First-principles data

formula  symmetry  system  measured  theory  result
intermetallic Ru2PtNi9  P4/mmm, no. 123  -  -  PET-OMat-S (machine-learned potential)  frequency of the lowest Γ-point optical mode (negative values denote imaginary frequencies) 90.07 cm-1
intermetallic CoNiSn2  Pmm2, no. 25  uniaxially strained by +2.4% along [100]  -  rVV10  magnetization M 0.09 μ_B/atom
copper indium aluminum oxide (Cu2InAlO4)  P-3m1, no. 164  cell parameters taken from Cu2GaAlO4  -  PBE  frequency of the lowest Γ-point optical mode (negative values denote imaginary frequencies) 25.39 cm-1; mean electronic dielectric constant ε∞ 5.666
thallium bismuth sulfide (TlBiS2)  R-3m, no. 166  -  band gap = 0.4 eV  PBE0@PBE  calculated lowest direct bandgap 1.407 eV